We ran PBEsol+DMFT on NbCu4 [R-3m] and found that its largest lasting moment of a d shell in the paramagnet is 0.132 μB, its largest instantaneous moment of a d shell is 1.738 μB and its mass enhancement of the quasiparticles is 1.047.